Simulation summary

Formula  Space group  Case  Functional  Remark  Result
LaCoSi  -  thin (100)-oriented layer, slab thickness of about 8 Å, surface indexed in the ordered cell  GGA-PBEsol  -  work function 3.06 eV
HfPdBi (110) surface  I4mm  7.2 Å thick  GGA-PBE  -  surface energy 0.98 J/m²
Ga3AlO6  R3  neutral Al vacancy (V_{Al}), 40-atom supercell  PW91  -  net spin moment of the cell 3 μB; largest spin moment on one atom 0.250 μB
BiSbS3  C2/m  sheet, 2 layers  PBEsol+D3  doubtful: it includes the strain energy of another functional's geometry  cleavage energy 0.47 J/m²
Ni  -  (110) film, about 7 Å thick  GGA-PBE  -  density of states within about 0.2 eV of the Fermi level 1.669 states/eV per atom; spin polarisation near the Fermi level -82.17 %; largest spin moment on one atom 0.792 μB
MoPt2Si3  Pmc2_1  neutral B interstitial defect (B_{i}), 24-atom supercell, elemental reference states  GGA-PBEsol  -  formation energy 1.93 eV
PdCoOSe (11-20) surface  R3m  4.8 Å thick  LDA  doubtful: it includes the strain energy of another functional's geometry  surface energy 0.93 J/m²
Ti5Co  R-3m  -  PET-OMat-S (machine-learned potential)  -  volume 16.1 Å³ per atom
Sn3Ge  P3m1  (11-20) surface, 9.1 Å film, hydrogen-capped  r²SCAN  -  surface energy relative to the bulk and H2 molecules 0.410 J/m²
Sb4Se3Te3  Pm  nanosheet, 2-layer  r²SCAN+D4  -  electron effective mass 0.15 electron masses
K2TaSbO6  P4/mmm  -  GGA-PBE  -  lattice constant a 4.028 Å; lattice constant c 8.022 Å; density 6.083 g/cm³; mean distance to the nearest neighbour 2.175 Å; mean distance from Ta to its 6 nearest neighbours 2.010 Å
GaAl4P5  I-4  -  GFN1-xTB (tight binding)  -  bulk modulus 64 GPa
HfS3 (hafnium trisulphide)  P2_1/m  nanosheet, 2-layer  LDA  -  electron effective mass 0.41 electron masses
FeCoB  Ima2  (010) surface, 7.5 Å film  GGA-PBEsol  -  mean distance to the nearest neighbour 2.020 Å; distance between the film's outermost nuclei 6.476 Å; shortest distance between two atoms 1.844 Å
Fe2Co3Al (110) surface  P4/mmm  6.1 Å thick  GGA-PBE  -  magnetic moment 1.59 μB per atom
TaNb2Cr3N6  P31m  -  PET-OMat-S (machine-learned potential)  -  formation energy -0.64 eV per atom